Within HSE, W3Zn3La4O18 (#5) is found to have a net spin moment of 0.00 μ_B/atom.